Cs₂Zr₇Ta₂C₆Bi₄ (P-3, #147) was studied in r²SCAN, where its formation energy equals -0.76 eV per atom. The (101) surface of GaAl2N3 (I-4m2) was studied in r²SCAN (remark: may be polar), where its surface energy σ equals 3.04 J/m^2. Zn₉Se₈Cl₂ (Pm, #6) was studied in r2SCAN+rVV10, where its total magnetic moment per atom equals 0.00 μB per atom. Within r²SCAN, TiTaW₃Hg (P4/nmm, #129) is found to have a crystal density of 15.89 g/cm^3, a decomposition energy ΔEd (compound minus competing phases) of 43 meV/atom, an E_coh per atom of 6.23 eV per atom and a DOS at the Fermi level of 0.48 per eV per atom. Within r²SCAN, Cs₂SnF₄ (Pnma, #62) is found to have an elastic shear modulus of 11 GPa and an E of 29 GPa. Ba3Nb2O7(O2) (Cm) was studied in HSE06, where its computed bandgap equals 5.70 eV. Zn3MoN4 (Pmn21) was studied in DD-r2SCANH with spin-orbit coupling, where its energy by which the lowest direct gap exceeds the band gap with the DD-r2SCANH functional equals 0.29 eV. Within r²SCAN, Li₁₃Zn₄N₇ (R-3m, #166) is found to have an atomic volume of 10.1 Å³ per atom. Hf₃CuC₂ (P6₃/mmc, #194) was studied in r²SCAN, where its computed bandgap equals 0.00 eV. GaIr2O6 (P321) was studied in r²SCAN (remark: the magnetic order is undecided), where its total magnetic moment per atom equals 0.00 μB per atom. Within r2SCAN+rVV10, zinc diphosphide (Pna2₁, #33) is found to have a total magnetic moment per atom of 0.00 μB per atom. P on S's site in Zn8SeS7 (Pmn21) was studied in r2SCAN+rVV10, against HSE06's band edges, where its dopant acceptor ionisation energy from the valence-band edge equals 0.49 eV and its depth of the deepest CTL from the closest band edge equals 0.49 eV. gallium oxide (P-3m1, #164) was studied in r2SCAN+rVV10, where its sliding barrier ΔE_slide equals 9.13 meV Å⁻² and its barrier height for layer gliding (at the higher-barrier gap where there are two) equals 10.16 meV Å⁻². Ti₂TaNb₂O₇(PO₄)₃ (P1, #1) was studied in r²SCAN, where its bulk modulus B equals 122 GPa. LaAg₃₅ (P-6m2, #187) was studied in r²SCAN, where its crystal density equals 10.12 g/cm^3 and its decomposition energy ΔEd (compound minus competing phases) equals 41 meV/atom. wurtzite-derived Mg₂SbN₃ (Cmc2₁, #36) was studied in the study of doping limits (r2SCAN, against HSE06's band edges), where its p-type doping limit relative to the valence band maximum equals 0.89 eV and its n-type Fermi-level limit below EC equals -0.63 eV. Ti₁₃Re₃Pt₁₆N₆ (Pm-3m, #221) (spin polarisation off) was studied in r²SCAN, where its atomic volume equals 13.5 Å³ per atom. Within the study of doping limits (r2SCAN+rVV10, against HSE06's band edges), indium monotelluride (C2/m, #12) is found to have a p-type doping limit relative to the valence band maximum of -0.47 eV. Within r²SCAN, KNi₁₀Ge₅ (P4/mmm, #123) is found to have an elastic shear modulus of 44 GPa and an E of 113 GPa. Ti₈C₂N₃ (R-3m, #166) was studied in r²SCAN, where its elastic shear modulus equals 116 GPa and its E equals 292 GPa. Within r²SCAN, Hf₂RuSb₂ (P-4m2, #115) is found to have an elastic shear modulus of 46 GPa and an E of 121 GPa. AgIrO₂ (R-3m, #166) (elements: metals) was studied in r²SCAN, where its lowest antisite pair formation energy equals 2.00 eV. Within r2SCAN+rVV10, TaNi₅Bi₂ (I4/mmm, #139) is found to have a crystal density of 11.36 g/cm^3, an E_coh per atom of 4.82 eV per atom and a DOS at the Fermi level of 0.594 per eV per atom. A (321)-oriented surface of dizirconium silicide (I4/mcm, #140) was studied in r²SCAN, where its surface energy σ equals 2.24 J/m^2. Bi2S3 (P-3c1) was studied in r2SCAN+rVV10, where its sliding barrier ΔE_slide equals 0.58 meV Å⁻² and its barrier height for layer gliding (at the higher-barrier gap where there are two) equals 0.58 meV Å⁻². CrMoO₄ (I4₁md, #109) was studied in r2SCAN+U, where its crystal density equals 5.53 g/cm^3. NaGeSiN3 (Cc) was studied in HSE06, where its computed bandgap equals 3.41 eV. palmierite-type barium orthovanadate was studied in r²SCAN, where its self-trapped hole level depth equals 1.49 eV, its self-trapping energy EST of a hole equals 0.58 eV and its STH level depth on oxygen equals 1.49 eV. Within r2SCAN+rVV10, orthorhombic perovskite barium hafnium sulfide is found to have an atomic volume of 24.4 Å³ per atom. KCuGeP₂ (I-4m2, #119) was studied in r²SCAN, where its computed bandgap equals 0.00 eV. BaAl₂HfO₆ (C2/c, #15) was studied in r²SCAN, where its computed bandgap equals 5.48 eV. Within r²SCAN, a (111)-oriented surface of WGa₂ (Cmcm, #63) is found to have a vacuum work function of 4.57 eV.